[r2SCAN+rVV10] trigonal GeSnS2Te2 (space group P-3m1): lattice parameter along the a axis = 3.747 angstrom, length of lattice vector c = 12.46 angstrom, calculated density = 5.599 g/cm³, average nearest-neighbour interatomic distance = 2.712 angstrom
[r2SCAN meta-GGA] rhombohedral Pd2Cu3Ni2 (space group R3m): D(E) averaged from about 0.2 eV below to about 0.2 eV above EF = 0.728 states/eV per atom, spin polarization near EF = -49.47 %, largest atomic spin magnetic moment = 0.924 μB
[HSE03+SOC] triclinic C4H5N3Se (space group P-1), in the C4H5N3S lattice: electron effective mass m* = 1.82 m_e
[HSE06 hybrid DFT] tetragonal LiBaOH (space group P4/nmm) (remark: doubtful: it includes the strain energy of another functional's geometry): ΔHf = -1.58 eV atom⁻¹
[HSE06 hybrid DFT] Li2RhGa (space group F-43m), -2.4% biaxial strain in the (001) plane: D(E) averaged from about 0.2 eV below to about 0.2 eV above EF = 0.260 states/eV per atom, mean Fermi velocity ⟨vF⟩ = 9.548 10⁵ m/s, mean in-plane stress (negative in compression) = -1.219 GPa
[HSE06 hybrid DFT] Ba2InSbO6 (space group P4/mmm): theoretical band gap = 1.11 eV
[HSE06 hybrid DFT] Mn3Al2Si (space group Cmmm): theoretical band gap = 0.00 eV
[HSE06 hybrid DFT] triclinic Mg2Pb2SbPAs2 (space group P1): calculated density = 5.327 g/cm³, average nearest-neighbour interatomic distance = 2.633 angstrom, lattice parameter along the a axis = 6.196 angstrom, b-axis length = 6.219 angstrom, length of lattice vector c = 12.39 angstrom, avg. NN distance at the Pb site (4 neighbors) = 2.729 angstrom
[r2SCAN meta-GGA] Y2Ga4ScAlN8 (space group Amm2), -1% uniaxial strain along [001]: median optical transition energy = 6.449 eV
[DFT (PBEsol)] monoclinic MgLa2FeO6 (space group C2/m), external pressure of 2 GPa: V/N = 11.2 Å³ per atom
[MACE-MPA-0 (machine-learned potential)] monoclinic Fe5Ni6Si (space group C2/m): V/N = 11.3 Å³ per atom
[DFT-LDA] trigonal Ti3STe5 (space group P3m1), (0001) plane strained biaxially by +3%: D(E) averaged from about 0.2 eV below to about 0.2 eV above EF = 0.532 states/eV per atom
[HSE06 hybrid DFT] Zn7Cu (space group Fmmm), -3% biaxial strain in the (010) plane (remark: doubtful: the k-mesh, or the interpolation on it, may be too coarse): D(E) averaged from about 0.2 eV below to about 0.2 eV above EF = 0.276 states/eV per atom
[GW (G0W0@HSE06)] orthorhombic SrPb2Te3 (space group Immm), in the SrSn2Te3 lattice: theoretical smallest direct gap = 1.876 eV
[rigid-ion Morse (force field)] orthorhombic Mg2Zn5O7 (space group Imm2), Imm2 atomic arrangement with 48% mixed pairs: V/N = 11.8 Å³ per atom
[DFT (PBEsol)] cubic YReNi4 (space group F-43m): total magnetic moment per atom = 0.54 μ_B/atom
[PET-OMat-S (machine-learned potential)] cubic CrMn2Pd (space group Fm-3m) (remark: doubtful: the cell is unstable against strain in DFT): longitudinal sound speed in the polycrystalline material = 4.592 km s⁻¹, aggregate shear-wave velocity VS = 1.819 km s⁻¹, elastic-constant Debye temperature TD = 252.7 K
[GW (G0W0@r2SCAN)] rhombohedral Na4LiI5 (space group R-3m): theoretical band gap = 5.98 eV
[DFT (PBEsol)] monoclinic SrAuO2 (space group C2/m): ΔHf = -1.60 eV atom⁻¹
[HSE06 hybrid DFT] tetragonal YAu2Sn2 (space group P4/nmm): D(E) averaged from about 0.2 eV below to about 0.2 eV above EF = 0.256 states/eV per atom
[r2SCAN meta-GGA] YCo (space group P63/mmc): total magnetic moment per atom = 0.26 μ_B/atom [measured: YCo (amorphous): saturation moment per atom = 0.3 μB (film, 4.2 K)]
[optB86b-vdW] tetragonal Au2CuIn (space group I4/mmm): V/N = 17.1 Å³ per atom
[DFT (PBEsol)] orthorhombic Co2Ge3Si (space group Aem2): V/N = 13.6 Å³ per atom
[SevenNet-0 (machine-learned potential)] Ti5Fe4Rh (space group P4/mmm): elastic modulus C44 = 6.87 GPa, Poisson's ratio (Voigt–Reuss–Hill average) = 0.444, longitudinal sound speed in the polycrystalline material = 5.439 km s⁻¹, aggregate shear-wave velocity VS = 1.723 km s⁻¹, elastic-constant Debye temperature TD = 246.2 K